Crystal	Symmetry	Case	experiment	Method	Remark	Result
Sc2ZrTaOs3Ir	Pmm2	-	-	r²SCAN	-	atomic volume 17 Å³ per atom
CuAu5In	P21/m	(102) surface	-	r²SCAN	-	work function Φ 4.8 eV
TaW2Co2NiB3(131) slab	Amm2	-	-	r²SCAN	-	specific surface energy 3.0 J/m^2
VRu3	P63/mmc	(20-21) surface	-	r²SCAN	-	work function Φ 4.8 eV
HfMo6S14I4Br2Cl6	C2/m	-	-	HSE06	-	calculated E_g^dir 2.34 eV
Ba3SrZr4O11Te(001) slab	P4/nmm	-	-	r²SCAN	-	specific surface energy 0.6 J/m^2
MgV3O4	I4/mmm	-	-	r²SCAN+U	-	bulk modulus K 182 GPa
Rh5Cu3Ga11(01-12) slab	R3m	-	-	r²SCAN	-	specific surface energy 1.3 J/m^2
Ba4Pm2Cu5TaO14	P4/mbm	-	-	r²SCAN	-	modulus of rigidity 58 GPa; Young's modulus of elasticity 150 GPa
ZrW2O8	C2	(001) surface	-	band alignment in G0W0 (on r²SCAN's bands)	-	G0W0 ionization potential 10.02 eV; G0W0 electron affinity of the most stable surface 6.91 eV
Mo10Ru15Ir14Zn21	C2/m	NM calculation	-	r²SCAN	-	atomic volume 14 Å³ per atom
SnGeTe2	Pmc21	-	-	r²SCAN+rVV10, with faces that a learned potential relaxed and DFT didn't	-	nanoparticle formation energy ΔE_f at a size of 5 nm, using slab models relaxed only with a machine-learned interatomic potential -0.035 eV atom⁻¹
Ga2Al4O9	C2/m	neutral missing oxygen atom	-	r²SCAN	-	change in total supercell magnetisation on introducing a vacancy 0.00 μB
CsY2Au7	R-3m	-	-	r²SCAN	-	magnetic moment per atom 0.0 μ_B/atom
Sc2Fe3Co	Cmcm	(001) surface	-	r²SCAN	-	work function Φ 3.0 eV
alpha-Al2O3	R-3c	-	density = 3.96 g/cm³ (ceramic, sintered), cohesive energy = 731 kcal/mol (corundum)	r²SCAN	-	mass density 3.99 g/cm³; ΔE vs. competing phases -313 meV atom⁻¹; cohesive energy E_c 6.45 eV atom⁻¹
MgCdZn2S4	P-4m2	-	-	r²SCAN	-	bulk modulus K 69 GPa
KCa2Ta3O10	P-1	NM calculation	-	r²SCAN	-	calculated E_g^dir 3.29 eV
Hf3N4 (hafnium(IV) nitride)	C2/m	interstitial hydrogen atom	-	r²SCAN	-	relaxation volume of one H interstitial -0.6 Å3; change in total magnetic moment of the cell on adding one H atom 0.00 μB
Hf3ZrO	Cm	(100) surface	-	r²SCAN	-	specific surface energy 1.9 J/m^2
CsPt8Si8	C2/m	interstitial helium atom	-	r²SCAN	-	single-atom helium binding energy in the host -0.17 eV; relaxation volume of one He interstitial 1.0 Å3; change in total magnetic moment of the cell on adding one He atom 0.00 μB
rock-salt CaS	Fm-3m	-	formation enthalpy = -460.2 kJ/mol (rocksalt, 298 K)	r²SCAN+rVV10	-	E_form -2.5 eV atom⁻¹
BaAl4O7	Pmn2_1	-	-	HSE06 with spin-orbit coupling where it matters, over all directions	-	electron band mass 0.42 m_0
Sc2MoO6	P2/c	-	-	r²SCAN	-	bulk modulus K 184 GPa
Sr2NbO4	Cmce	-	-	r²SCAN	-	mass density 5.39 g/cm³; ΔE vs. competing phases 28 meV atom⁻¹; cohesive energy E_c 6.10 eV atom⁻¹; DOS at the Fermi level 0.23 per eV per atom
Ni5O8	R-3m	-	-	r²SCAN+U	-	magnetic moment per atom 0.0 μ_B/atom
β-C2S	P2_1/c	-	formation enthalpy = -2255.2 kJ/mol, or -3.3391 eV/atom (monoclinic, 298 K)	r²SCAN	-	E_form -3.3 eV atom⁻¹
Mg15TeSe2S12	Imm2	-	-	r²SCAN	-	modulus of rigidity 53 GPa; Young's modulus of elasticity 128 GPa
Mn3VON3	R3m	-	-	r²SCAN	-	E_form -1.1 eV atom⁻¹
Cd8Sb2Te5(10-7) slab	C2/c	-	-	r²SCAN+rVV10	perhaps lowered by a distortion	specific surface energy 0.4 J/m^2
CaCd(AsO4)(OH)	Pnnm	-	-	r²SCAN	-	modulus of rigidity 24 GPa; Young's modulus of elasticity 64 GPa
Ti2NbAu2B4	C2/m	-	-	r²SCAN	-	mass density 9.79 g/cm³; cohesive energy E_c 6.00 eV atom⁻¹; DOS at the Fermi level 0.43 per eV per atom